First-principles data

Task: estimate the DFT (r2SCAN) result for interstitial H in amorphous InGaZnO4 (remark: a learned potential made the glass; the activation energy is too high, to judge by measurements).
Answer: standard deviation over samples of the long-range migration barrier from the deepest site (charge +1) 0.11 eV